DFT results

Nd₆Ni₂Si₃ (Pm)
functional: PBE
heat of formation: -0.49 eV atom⁻¹

ZrSiC₂ (P3m1), ordered P3m1 structure with 38% unlike-atom pairs
functional: PET-OMat-S+D3(BJ) (machine-learned potential)
heat of formation: -0.01 eV atom⁻¹

RuPt₂NiSi₄ (Pm)
functional: MACE-MPA-0 (machine-learned potential)
heat of formation: -0.64 eV atom⁻¹

Hf₅SiN₈ (R3̄m)
functional: PET-OMAD-S (machine-learned potential)
heat of formation: -1.53 eV atom⁻¹